Calculated properties

At the HSE06 level, the (100) surface of Sr2Cu2ZnO2S2 (I4/mmm) (6.0 Å film) shows a computed smallest direct gap of 1.608 eV.

According to DD-r2SCANH, Cr_W in 2H-tungsten diselenide (1-in-8 replacement) has a computed widest gap near the Fermi level of 1.172 eV and a computed gap between filled and empty levels of 1.172 eV. As measured, undoped WSe2 (layer-type, P63/mmc) has a band gap of 1.2 eV.

At the r2SCAN level, AgIn₄ (I4/mmm) (remark: doubtful) shows a density of states within about 0.4 eV of the Fermi level of 0.380 states/eV per atom.

According to r2SCAN, Se_Br in EuHBr (europium hydride bromide) (P4/nmm) (1-in-8 replacement) has a substitution energy of 0.39 eV.

According to PBEsol, Zr_Y (next to 3 P and 3 Te) in Y₈P₃Te₄Se (R-3m) (1-in-16 replacement) has a substitution energy of 1.02 eV.

At the LDA level, the (010) surface of Nb3MoRu2 (Cmmm) (13.4 Å film) shows a density of states within about 0.2 eV of the Fermi level of 0.814 states/eV per atom.

According to HSE06, RbAgI₂(100) (I-4m2) (4.5 Å thick layer) has a mean distance to the nearest neighbour of 2.925 Å, a distance between the film's outermost nuclei of 5.216 Å and a shortest distance between two atoms of 2.698 Å.

According to r2SCAN, V_Cl[0] in a sheet of CdCl₂ (cadmium chloride) (simulation box of 36 atoms) has a net spin moment of the cell of 1 μB and a largest spin moment on one atom of 0.072 μB.